DFT results

- lutetium metaphosphate (LuP3O9) in Cc, at 300 K: r2SCAN meta-GGA lattice thermal conductivity within one 100 nm grain (a) 1.1 W/(m K), lattice thermal conductivity within one 100 nm grain (b) 0.99 W/(m K), lattice thermal conductivity within one 100 nm grain (c) 1.2 W/(m K)
- calcium dodecahydro-closo-dodecaborate (CaB12H12) in C2/c, at 300 K: r2SCAN meta-GGA lattice thermal conductivity within one 100 nm grain (a) 0.48 W/(m K), lattice thermal conductivity within one 100 nm grain (b) 0.56 W/(m K), lattice thermal conductivity within one 100 nm grain (c) 0.36 W/(m K)
- Ca6Co(CN2)2N3 in P2_12_12, at 300 K: r2SCAN meta-GGA lattice thermal conductivity within one 100 nm grain (a) 2.5 W/(m K), lattice thermal conductivity within one 100 nm grain (b) 1.5 W/(m K), lattice thermal conductivity within one 100 nm grain (c) 4.5 W/(m K)
- berlinite (aluminum phosphate) in P3_121, at 300 K: r2SCAN meta-GGA lattice thermal conductivity within one 100 nm grain (a) 3.0 W/(m K), lattice thermal conductivity within one 100 nm grain (b) 3.0 W/(m K), lattice thermal conductivity within one 100 nm grain (c) 6.1 W/(m K)
- C2H13B11KNO in C2/m, at 300 K: r2SCAN+rVV10 lattice thermal conductivity within one 100 nm grain (a) 0.49 W/(m K), lattice thermal conductivity within one 100 nm grain (b) 0.40 W/(m K), lattice thermal conductivity within one 100 nm grain (c) 0.59 W/(m K)
- Sm2(CN2)3 in C2/m, at 600 K: r2SCAN meta-GGA lattice thermal conductivity within one 100 nm grain (a) 2.4 W/(m K), lattice thermal conductivity within one 100 nm grain (b) 2.8 W/(m K), lattice thermal conductivity within one 100 nm grain (c) 5.2 W/(m K)
- ZnSeO4·H2O in C2/c, at 300 K: r2SCAN meta-GGA lattice thermal conductivity within one 100 nm grain (a) 2.9 W/(m K), lattice thermal conductivity within one 100 nm grain (b) 2.4 W/(m K), lattice thermal conductivity within one 100 nm grain (c) 2.3 W/(m K)
- CsVOF3 in Pbam, at 300 K: r2SCAN+U lattice thermal conductivity within one 100 nm grain (c) 2.3 W/(m K)